Calculated properties

compound	symmetry	measured	theory	remark	net spin moment [μB per atom]
CrAs2O7	P1	-	r²SCANh	-	0.2
CaMgP2Se6	P-1	-	r²SCAN+rVV10	-	0.0
RbCrF3	P4/mbm	-	r²SCAN+U	-	0.0
Eu2NiRh	Amm2	-	r2SCAN meta-GGA	-	3.4
KPt3BiS2	R-3m	-	r²SCAN+rVV10	the magnetic order is undecided	0.0
ZnFe2O4	R3m	-	r2SCAN meta-GGA	-	0.7
BiFeO3	Pmc2_1	BiFeO3 (perovskite): saturation moment per atom = 0.01 μB (in a saturating field, 5 K, weak ferromagnetism of canted antiferromagnet, epitaxial film, SQUID magnetometry)	r²SCAN+U	-	0.0
MnIF7	C2/m	-	r2SCAN meta-GGA	-	0.0